First-principles data

Formula & Symmetry & System & Theory & Remark & Result \\
\hline
gas-phase reaction MoOCl4 + SiH3OH → Mo(OSiH3)(OH)Cl4 & - & second reactant: a molecular model of a lone silanol, in its smallest model; surface modeled: silica & CCSD(T)//ωB97X-D3(BJ) (ωB97X-V for some structures) & not checked against measurements; its basis overbinds saddles with such heavy atoms, so the barrier is probably too low & activation enthalpy at 298 K (from separated reactants, singlet path) 104.5 kJ/mol \\
gaseous Ga2Cl4H2 in the saturated vapor over solid Ga2Cl4H2 & - & crystalline molecular solid, C2/c symmetry, primitive-cell Z = 2 & r2SCAN+rVV10//rev-vdW-DF2 & the same calculation in rev-vdW-DF2 missed its lab check on differences between like compounds; melting and decomposition are ignored; a very soft mode may overstate the entropy and pressure & mole fraction (at the temperature where the vapor pressure is 1 Torr) 1 \\
clean TiN(100) & - & benzaldehyde adsorbed, surface cell area 1.16 nm², p = 10 Pa & transition-state theory on r2SCAN+rVV10 & not checked against measurements & log10 of the equilibrium fractional coverage by the intact molecule, ignoring reactions (250 °C) 0.0 \\
amorphous In-Ga-Zn oxide (In:Ga:Zn = 2:3:1) & - & O atom (neighbours Ga at 1.87 Å (which has 3 O), Ga at 1.89 Å (4 O), Ga at 1.91 Å (4 O); 3.02 Å from the defect) at an O vacancy (charge +1; the missing O was bonded to 1 In and 2 Ga; nearest metals Ga at 1.7 Å, In at 2.1 Å, Ga at 2.6 Å, Ga at 2.6 Å and Ga at 3.4 Å) & LAK on r2SCAN geometries & a learned potential made the glass; this form is never the stable one in HSE06 & net s spin on the atom (in its PAW sphere) 0.006 electrons; net p spin on the atom (in its PAW sphere) 0.035 electrons \\
SiH$_{3}$N(CH$_{3}$)$_{2}$/HfSi(210) (Si termination, lattice parameters b < c < a) & - & - & rev-vdW-DF2 & - & shortest bond from adsorbate N to surface Hf 2.28 Å; shortest bond from adsorbate Si to surface Hf 2.82 Å; shortest bond from adsorbate H to surface Hf 1.95 Å; C-N bond length within the adsorbate 1.48 Å; N-Si bond length within the adsorbate 1.91 Å; longest Si-H bond length within the adsorbate 1.67 Å \\
gaseous GeH3 & - & name: germyl radical & PBE0-D3(BJ)//ωB97X-D3(BJ) & not checked against measurements & vertical ionization energy 8.78 eV; adiabatic ionization energy 8.01 eV; vertical electron affinity 0.97 eV; adiabatic electron affinity 1.58 eV; anion vertical detachment energy 2.07 eV \\
gaseous Ti(NMe2)(OH) & - & name: (dimethylamido)(hydroxo)titanium & PBE0-D3(BJ)//ωB97X-D3(BJ) & the singlet is spin-contaminated, so the true gap is probably about twice this & electronic energy of the singlet relative to the triplet 0.38 eV \\
vacancy-compensated Zr-doped zinc-blende AlN (Zr on 6.25% and vacancies on 2.08% of cation sites) & - & 0 GPa, Al$_{44}$Zr$_{3}$N$_{48}$ quasirandom supercell, single configuration & HSE06 on r2SCAN+rVV10 geometries & not checked against measurements & highest filled level relative to the wurtzite phase's (aligned at the anions) -0.14 eV; lowest empty level relative to the wurtzite phase's (aligned at the anions) -0.94 eV \\
otherwise H-terminated Si(110) & - & reaction Si2Cl6(g) → Si2Cl5* + Cl* (dissociative adsorption) at two bonded surface atoms (bare Si and bare Si), slab area 1.25 nm² per cell & r2SCAN+rVV10 & - & change in the cell's outward dipole (at the transition state, from the surface before the step) 0.11 e Å; Hirshfeld charge of the reacting Cl atom (at the transition state) 0.06 e; change in the cell's outward dipole (with the products adsorbed, from the surface before the step) -0.32 e Å \\
monoclinic HfO2 & P21/c & interstitial N, net spin 0 μB at charge +1 and 1 μB at charge 0, in a metastable form at charge 0 & DFT-r2SCAN & one vibration describes it poorly; from an extrapolated curve; such barriers missed their lab check, and real ones can be far lower & classical capture barrier from the configuration-coordinate curves (electron capture at charge +1) 0.06 eV \\
C54-titanium disilicide & - & $\mathrm{N_{i}}$ migration, path: the lowest for long-range travel along one line & DFT-PBEsol & a rival form or path lies close; it may have changed its form; not checked against measurements & migration barrier at -2% biaxial strain in the (001) plane 0.849 eV \\
H loss from cyclo[C(CH$_{2}$CH$_{3}$)CH$_{2}$CH$_{2}$CH$_{2}$CH$_{2}$CH]* to the surface, giving cyclo[C(CH$_{2}$CH$_{3}$)CH$_{2}$CH$_{2}$CH$_{2}$CHCH]* + H*, on Mo(321) & - & - & RPBE//rev-vdW-DF2 & - & activation barrier from the adsorbed reactant 0.33 eV; energy of the transition state relative to the gas-phase reactant -0.02 eV \\